DFT results

formula; symmetry; method; remark; energy of mixing from SrGa6 and SrAl6 in the P4/mmm structure [meV/atom]
Ga₅AlSr; No. 99; r²SCAN-L; doubtful: it includes the strain energy of another functional's geometry; -3.726